Within DFT-r2SCAN, the (431) TB in β-Sn (remark: not checked against measurements) is found to have a bulk cleavage energy on the grain boundary planes of 1.06 J/m^2.
the Σ99 (7 7 10)[1-10] symmetric tilt grain boundary in bcc Ta was studied in DFT-r2SCAN (remark: not checked against measurements), where its bulk cleavage energy on the grain boundary planes equals 5.93 J/m^2.
Within DFT-r2SCAN, the [11̄0] asymmetric tilt boundary Σ9 (111)/(1̄1̄5) in fcc-Ag (remark: not checked against measurements) is found to have a bulk cleavage energy on the grain boundary planes of 2.02 J/m^2.
Within DFT-r2SCAN, the (212) twin boundary in rutile TiO2 (remark: not checked against measurements) is found to have a bulk cleavage energy on the grain boundary planes of 2.96 J/m^2.
Within DFT-r2SCAN, the Σ17 (223)[1-10] symmetric tilt grain boundary in diamond-cubic Si (remark: not checked against measurements) is found to have a bulk cleavage energy on the grain boundary planes of 3.04 J/m^2.
Within DFT-r2SCAN, the Σ9 (552)/(-1-12)[1-10] asymmetric tilt grain boundary in bcc Fe (remark: not checked against measurements) is found to have a bulk cleavage energy on the grain boundary planes of 5.22 J/m^2.
Within DFT-r2SCAN, the (505̄4)-twin boundary in WC-prototype TaN (remark: not checked against measurements) is found to have a bulk cleavage energy on the grain boundary planes of 6.45 J/m^2.
Within DFT-r2SCAN, the [11̄0] asymmetric tilt Σ3 (551̄)/(117) GB of Ge (diamond structure) (remark: not checked against measurements) is found to have a bulk cleavage energy on the grain boundary planes of 2.64 J/m^2.
Within DFT-r2SCAN, (112̄3)[11̄00] symmetric tilt grain boundary in hcp Zr (remark: not checked against measurements) is found to have a bulk cleavage energy on the grain boundary planes of 3.84 J/m^2.
Within DFT-r2SCAN, the (426̄1) twin–matrix interface in WC-type WC (remark: not checked against measurements) is found to have a bulk cleavage energy on the grain boundary planes of 8.46 J/m^2.
the (101̄4)-twin boundary in WC-prototype MoP was studied in DFT-r2SCAN (remark: not checked against measurements), where its bulk cleavage energy on the grain boundary planes equals 5.60 J/m^2.
the [11̄0] asymmetric tilt boundary Σ9 (5 5 11)/(1 1 13) in fcc-Al was studied in DFT-r2SCAN (remark: not checked against measurements), where its bulk cleavage energy on the grain boundary planes equals 2.18 J/m^2.
Within DFT-r2SCAN, the Σ = 3 [11̄0] (551̄)//(117) asymmetrical tilt boundary in NaCl-type TaC (remark: not checked against measurements) is found to have a bulk cleavage energy on the grain boundary planes of 5.83 J/m^2.
the (11-23)[1-100] symmetric tilt grain boundary in hcp Ti was studied in DFT-r2SCAN (remark: not checked against measurements), where its bulk cleavage energy on the grain boundary planes equals 4.31 J/m^2.
the Σ41 (910)[001] symmetric tilt grain boundary in bcc W was studied in DFT-r2SCAN (remark: not checked against measurements), where its bulk cleavage energy on the grain boundary planes equals 8.67 J/m^2.
Within DFT-r2SCAN, the (30-31)[1-210] symmetric tilt grain boundary in hcp Re (remark: not checked against measurements) is found to have a bulk cleavage energy on the grain boundary planes of 6.66 J/m^2.